We ran r2SCAN on Sn$_2$Sc in I4$_1$/amd and found that its formation energy is -0.47 eV per atom.